Simulation summary

Compound, System, Functional, Minimum Si–Co bond length [angstrom], Maximum Si–Co bond length [angstrom], Smallest bonded Si–Si distance [angstrom], Longest Si–Si bond length [angstrom]
"bare CoSi2(111), ending in a Si-Co-Si trilayer", surface Si atom (bonded to 3 Co and 3 Si; level with the surface's top heavy atom; one of 9 alike), r2SCAN+rVV10, 2.26, 2.27, 2.60, 2.61